Calculated properties

When Mo2WHfSe8 [#5] is calculated with r2SCAN+rVV10, the volume per atom is 21.7 Å³ per atom. We ran HSE on Mg$_{2}$CdPd$_{3}$Zn$_{2}$ [Immm, No. 71] and found that its ΔH$_{f}$ is -0.63 eV per atom.